First-principles data

crystal, space group, system, theory, remark, result
Ba3In2P4, C2/m, -, DFT (r2SCAN), -, hole eff. mass (directional harmonic avg.) 0.486 m_e
orthorhombic WSSe, Pmma, -, rev-vdW-DF2, -, hole eff. mass (directional harmonic avg.) 0.761 m_e
cubic Li₄Mg₄BiAs₃, P4̄3m, -, PBEsol+D3, -, hole eff. mass (directional harmonic avg.) 0.226 m_e; enthalpy of mixing ΔH_mix from the F4̄3m end members LiMgAs and LiMgBi 23.17 meV atom⁻¹
tetragonal Mg₂ZnSnSe₄, I4̄2m, -, hybrid DFT (HSE06), -, hole eff. mass (directional harmonic avg.) 0.672 m_e
tetragonal AgZnPO₄ (silver zinc phosphate), I4̄, -, DFT (LDA), doubtful, hole eff. mass (directional harmonic avg.) 4.122 m_e
tetragonal LaScV₂O₈, I4̄m2, -, PBEsol+U, doubtful, hole eff. mass (directional harmonic avg.) 1.414 m_e
CuP2BiSe6, R-3, "sheet, 1 layer", r²SCAN+D3(BJ), -, hole eff. mass (directional harmonic avg.) 0.978 m_e
Be3ZnTe2S2, Cmm2, -, DFT (PBEsol), -, hole eff. mass (directional harmonic avg.) 0.326 m_e; shear modulus (VRH average) 42.23 GPa; VRH Young's modulus 105.7 GPa; highest zone-center phonon frequency of the computed cell 566.0 cm^-1; enthalpy of mixing ΔH_mix from the P4̄3m end members Be₃ZnTe₄ and Be₃ZnS₄ 87.60 meV atom⁻¹; ν_VRH 0.251
monoclinic Ca₄HfPtO₈, P2/m, -, DFT (LDA), doubtful, hole eff. mass (directional harmonic avg.) 3.124 m_e
Bi5AsSb2Se4Te8, Pm, -, MGGAC, -, hole eff. mass (directional harmonic avg.) 0.486 m_e
tetragonal BaSr₃Bi₂S, I4mm, -, DFT (r2SCAN), -, hole eff. mass (directional harmonic avg.) 0.330 m_e
monoclinic Cu₂ZrTeS₂, C2/m, -, DFT (r2SCAN), doubtful: the gap is so narrow that the bands may be inverted, hole eff. mass (directional harmonic avg.) 0.587 m_e